Calculated properties

| compound | symmetry | system | theory | remark | Seebeck coefficient at 600 K and a carrier concentration of 1e+18 cm⁻³ [μV/K] | Seebeck coefficient at 600 K and a carrier concentration of 1e+19 cm⁻³ [μV/K] | Seebeck coefficient at 600 K and a carrier concentration of 1e+20 cm⁻³ [μV/K] | Seebeck coefficient at 600 K and a carrier concentration of 1e+21 cm⁻³ [μV/K] |
|---|---|---|---|---|---|---|---|---|
| BiIrTe | P213 | holes | r2SCAN with spin–orbit coupling | The undoped crystal's own electrons and holes change the coefficient by 10 μV/K or more up to 10¹⁸ per cm³ at 600 K and up to 10¹⁹ at 900 K, and the second set's often at heavier doping and lower temperature too. Those values hang on the gap, and on giving electrons and holes the same relaxation time. r2SCAN usually makes a gap too narrow. HSE06 gives these bands a gap of 0.86 eV | 432 | 414 | 229 | 86 |